Computed values

crystal	space group	case	functional	remark	ionization potential [eV]
Ba2P2Se6	P21/c	(011) surface	r²SCAN+rVV10	-	5.5
K$_3$Tb(PO$_4$)$_2$(100)	P2$_1$/m, monoclinic	-	r²SCAN	4f levels left out	4.6
TlMoF$_4$(100)	C2/c, monoclinic	-	r²SCAN+U	-	5.2
LuMoO$_4$($\bar{1}$11)	P$\bar{1}$, triclinic	-	r²SCAN	-	5.4
K$_2$Pb$_2$Ge$_2$O$_7$(0001)	P$\bar{3}$, trigonal	-	r²SCAN+rVV10	-	4.8
Rb2S3	Cmc21	(110) surface	r²SCAN+rVV10	-	3.8
Zn$_2$NI(011)	Pnma, orthorhombic	-	r²SCAN+rVV10	-	6.1
K$_4$ThO$_4$(001)	C2/m, monoclinic	-	r²SCAN	-	1.6
Hf2ZrN4	Cmcm	(001) surface	r²SCAN+rVV10	-	5.4
RbScO$_2$(10$\bar{1}$4)	R$\bar{3}$m, rhombohedral	-	r²SCAN	-	3.7
Ba8V7O22	R-3m	(0001) surface	r²SCAN	-	1.1
BaAl$_4$O$_7$(31$\bar{1}$)	C2/c, monoclinic	-	r²SCAN	-	6.5